First-principles data

We ran r2SCAN+SOC on monoclinic CaMgAuIn (110) (space group C2/m, No. 12) (slab thickness = 8.2 Å) and found that its work function is 3.85 eV.
Measurements on bulk V3PN (filled Re3B type, Cmcm) find a band gap of 0 eV (a metal, no gap). We ran HSE06 on anti-post-perovskite V$_{3}$PN (110) (slab thickness = 8.8 Å) and found that its calculated E$_{g}$ is 0.00 eV.
In experiments on undoped Cu2O (Pn-3m), the band gap is 2.2 eV (0 K). We ran HSE06 on a Ga substitutional on Cu in cubic red copper oxide (space group Pn-3m, No. 224) (1 of 16 replaced) and found that its calculated width of the largest electronic gap close to E$_{F}$ is 1.348 eV and its calculated E$_{LUMO}$ − E$_{HOMO}$ is 1.348 eV.
When orthorhombic Mg$_{4}$NiZn (space group Fmmm, No. 69) is calculated with r2SCAN, the a-axis length is 8.996 Å, the unit-cell edge length b is 9.024 Å and the c-axis length is 10.89 Å.
When cubic HfNbMn$_{2}$ (space group Fm-3m, No. 225) is calculated with LDA, the net magnetization is 0.00 μB per atom.
When the (110) surface of TaMo2 (space group P4/mmm) (6.7 Å film) is calculated with PBEsol, the N(E) within ~0.2 eV of E$_{F}$ is 1.159 states/eV per atom.
When Co substituting for Cu in CsNpCuS3 (space group Cmcm) (1 in 6) is calculated with HISS, the net spin magnetic moment per cell is 20 μB and the largest single-site spin moment (m$_{max}$) is 2.894 μB.
When the point defect v(Br)^0 (site 3 of 8) in Br12Ca2HfTh (space group Pmm2) (32-atom cell) is calculated with HSE03, the calculated width of the largest electronic gap close to E$_{F}$ is 1.497 eV, the calculated E$_{LUMO}$ − E$_{HOMO}$ is 0.486 eV, the net spin magnetic moment per cell is 1 μB and the largest single-site spin moment (m$_{max}$) is 0.247 μB.
When a neutral As vacancy (4-fold site) in Sr2Pd4As3 (space group C2) (36-atom cell) is calculated with HSEsol, the N(E) within ~0.4 eV of E$_{F}$ is 0.301 states/eV per atom.
When the (001) surface of ZnMoO4 (space group P2/c) (7.3 Å film) is calculated with HSEsol, the electron affinity is 4.85 eV.
When the (100) surface of BaAu3Ge (space group I4mm) (11.9 Å film) is calculated with HSE06, the calculated E$_{g}$ is 0.00 eV.
We ran PBEsol on the (001) surface of Zr2O (space group Pnnm) (9.6 Å film) and found that its work function is 3.24 eV.
When a neutral Sc antisite on the Pt site in rhombohedral Sc$_{4}$Pt$_{2}$AgCu (space group R-3m, No. 166) (32 atoms per supercell) is calculated with HSE06, the N(E) within ~0.4 eV of E$_{F}$ is 0.525 states/eV per atom.
When a neutral Ge antisite on the Mn site in cubic Mn$_{2}$GeS$_{4}$ (space group Fd-3m, No. 227) (28-atom supercell, elemental reference states) is calculated with HSE06 (remark: doubtful: it includes the strain energy of another functional's geometry), the formation energy is 2.27 eV.
When tetragonal Ta$_{5}$W$_{4}$Pt (110) (space group P4/mmm, No. 123) (slab thickness = 9.1 Å) is calculated with r2SCAN, the mean distance to the closest neighbouring atom is 2.704 Å, the film thickness (nucleus to nucleus) is 6.807 Å and the minimum distance between any two atoms is 2.667 Å.
We ran MACE-MPA-0 (machine-learned potential) on monoclinic LaYCrN$_{4}$ (space group P2$_{1}$/m, No. 11) and found that its lowest zone-center optical phonon frequency (negative if imaginary) is 35.73 cm-1.